Calculated properties

Task: estimate the r²SCAN result for an α-CuI₂O₆(101̄) slab (top layer O (out of IO), then O, I (out of IO) and IO, from the bulk band edges).
Answer: electron affinity 5.3 eV